Formula, Theory, Result
CH2C(CH)N on Si-terminated hexagonal MoSi2(10-11), rev-vdW-DF2, C–N bond length in the adsorbate 1.35 Å
SiCl3N(CH3)2 adsorbed on Si-terminated TaSi2(10-12), rev-vdW-DF2, C–N bond length in the adsorbate 1.48 Å; N–Si bond length in the adsorbate 1.75 Å; largest Si-Cl bond length inside the adsorbate 2.05 Å